Calculated properties

GGA-PBE predicts that TiZrGe2S8 (Immm, orthorhombic) has a density of 3.583 g/cm³, a mean distance to the nearest neighbour of 2.393 Å, a lattice constant a of 7.123 Å, a lattice constant b of 8.301 Å, a lattice constant c of 8.476 Å and a mean distance from the S site to its 3 nearest neighbours of 2.465 Å.
GGA-PBEsol predicts that NiAs-type CoAs has a density of 8.403 g/cm³, a mean distance to the nearest neighbour of 2.376 Å, a lattice constant a of 3.514 Å, a lattice constant c of 4.948 Å and a shortest distance from Co to another atom of 2.376 Å. Measurements on CoAs (Pnma) find a density of 8.22 g/cm³ (300 K).
GGA-PBE predicts that rutile HfO2 has a density of 9.064 g/cm³, a mean distance to the nearest neighbour of 2.104 Å, a lattice constant a of 4.881 Å, a lattice constant c of 3.238 Å and a mean distance from the Hf site to its 6 nearest neighbours of 2.105 Å. In experiments on HfO2 (phase not stated), the density is 10.108 g/cm³ (X-ray diffraction).
GGA-PBEsol predicts that Nb3TaAs2Sb2 (Cm, monoclinic) has a density of 9.380 g/cm³, a mean distance to the nearest neighbour of 2.648 Å, a lattice constant a of 12.45 Å, a lattice constant b of 3.590 Å, a lattice constant c of 7.047 Å and a β of the conventional cell of 106.4 °.